Computed values

Formula & Symmetry & Case & Method & Remark & ⁶³Cu isotropic hyperfine constant [MHz] \\
\hline
baddeleyite-type HfO₂ & - & Cu–Si complex (Cuᵢ–Si_{Hf}), charge +2, spin 1/2, about C1 symmetry, nucleus: Cu with 5 O at 1.91 to 2.24 Å, 1 Si at 2.52 Å and 1 Hf at 2.74 Å, part of the defect and with the most spin & DD-PBE0 on HSE06 geometries & transition-metal guests' couplings missed their lab check; much of the isotropic part may be the PAW potential's error; the orbital term is left out, and may be large & -308 \\
alpha-Al2O3 & R-3c & La on Al's site next to interstitial Cu, charge +3, spin 1, about C1 symmetry, nucleus: Cu with 6 O at 1.87 to 1.93 Å and 1 Al at 2.27 Å, part of the defect and with the most spin & hybrid DFT (HSE06) & transition-metal guests' couplings missed their lab check; much of the isotropic part may be the PAW potential's error; the orbital term is left out, and may be large & -292 \\
HfSiO4 & I41/amd & Cu on Hf's site, charge 0, spin 3/2, about Cs symmetry, nucleus: Cu with 6 O at 1.98 to 2.18 Å, part of the defect and with the most spin & hybrid DFT (HSE06) & transition-metal guests' couplings missed their lab check; a lower, rearranged state exists; the ground state is unsure; much of the isotropic part may be the PAW potential's error; the orbital term is left out, and may be large & -181 \\
zinc blende GaP & - & Cu at the Ga position, charge 0, spin 1, about C3v symmetry, nucleus: Cu with 4 P at 2.27 to 2.32 Å, part of the defect and with the most spin & hybrid DFT (HSE06) & transition-metal guests' couplings missed their lab check; sensitive to the k-mesh; much of the isotropic part may be the PAW potential's error; rough, as it's sensitive to the k-mesh; the orbital term is left out, and may be large & -104 \\